Simulation summary

We ran PBE+U on orthorhombic V2CrCs2O8 in Pba2 and found that its calculated Eg sampled on the k-grid (possibly larger than the full-zone gap, set to 0 when less than 0.1 eV) is 1.25 eV. When orthorhombic Al3NiCaO7 in Cmme is calculated with r2SCAN, the calculated Eg sampled on the k-grid (possibly larger than the full-zone gap, set to 0 when less than 0.1 eV) is 0.82 eV. When monoclinic Co3Mn9Tm2As7 in Pm is calculated with PBE (remark: 4f levels left out), the calculated Eg sampled on the k-grid (possibly larger than the full-zone gap, set to 0 when less than 0.1 eV) is 0.00 eV. When monoclinic Bi5VCa4O13 in Pm is calculated with r2SCAN, the calculated Eg sampled on the k-grid (possibly larger than the full-zone gap, set to 0 when less than 0.1 eV) is 0.66 eV.